Q: What does HSE (32% exact exchange) give for the Sn defect in Al18Ga30N48 (+2% strain)?
A: The energy relative to the unstrained binaries is 14 meV per cation.

Q: What does HSE (32% exact exchange) give for S in Al40Ga8N48 at −1% strain?
A: The energy relative to the unstrained binaries is 20 meV per cation.

Task: estimate the HSE (32% exact exchange) result for the Sn impurity in Al31Ga16B1N48.
Answer: energy relative to the unstrained binaries 44 meV per cation

Task: estimate the HSE (32% exact exchange) result for the Se defect in Al28Ga20N48 (+1% strain).
Answer: energy relative to the unstrained binaries 8 meV per cation